First-principles data

Task: estimate the optB88-vdW//r2SCAN+rVV10 result for the reaction O-H* + ZnEt2 → O-ZnEt* + C2H6 (ZnEt2 = diethylzinc) at a full inhibitor layer of (dimethylamino)trimethylsilane (bound by SiMe3(NMe2) + H* → SiC3H9* + C2H7N; 2.5 per nm²) on a-HfO2 slab with 6.7 surface OH per nm² (1.19 nm² supercell) (remark: not checked against measurements; one patch of a glass that a learned potential made).
Answer: ΔETS (vs. separated reactants) -0.03 eV, barrier height measured from the adsorbed state 0.68 eV, ΔE‡ shift of the TS level by the inhibitor (inhibited − uninhibited, best site on each) 0.28 eV, energy change of reaction from isolated reactants to adsorbed products -1.90 eV and net reaction energy with reactants and products at infinite separation -1.60 eV

Q: What does rev-vdW-DF2//r2SCAN+rVV10 give for the reaction SiMe2(nOct)(NMe2) → SiMe2(nOct)* + NMe2* (SiMe2(nOct)(NMe2) = (dimethylamino)dimethyl(octyl)silane) on TiN(100) (clean surface) (1.78 nm² supercell) (remark: not checked against measurements)?
A: The adsorbed-product state energy with respect to the isolated reactants (with annealing of the surface) is -0.72 eV.

Task: estimate the transition-state theory on rev-vdW-DF2//r2SCAN+rVV10 result for the reaction Ru(tmm)(CO)3 → Ru(tmm)(CO)2* + CO (Ru(tmm)(CO)3 = tricarbonyl(trimethylenemethane)ruthenium) at a full inhibitor layer of octylphosphonic acid (bound by OctPO3H2 + OH* → PC8H18O3* + H2O; 4.1 per nm²), less one molecule per cell, on a-SiO2 slab with 4.1 surface OH per nm² (at a gas pressure of 10 Pa, in a 1.45 nm² simulation cell) (remark: not checked against measurements; a higher saddle may lie on the way; from a constrained structure, not a true saddle; one patch of a glass that a learned potential made; the reference layer relaxed to a lower form; the separated products may be too high; the slab has a lower form; with estimated vibrations).
Answer: log10 of the net rate per site in s⁻¹ at 150 °C, for this reaction in the absence of competing ones -26.1, log10 of the net rate per site in s⁻¹ at 250 °C, for this reaction in the absence of competing ones -21.5 and log10 of the net rate per site in s⁻¹ at 350 °C, for this reaction in the absence of competing ones -18.3

Task: estimate the rev-vdW-DF2//r2SCAN+rVV10 result for tetrakis(dimethylamido)hafnium adsorbed on a full inhibitor layer of pentanenitrile (bound by BuCN → C5H8N* + ½ H2; 2.7 per nm²), less one molecule per cell, on bare W(110) (1.48 nm² cell) (remark: not checked against measurements; its electronic state is in doubt).
Answer: energy change on adsorption of the intact molecule (negative if bound) -0.89 eV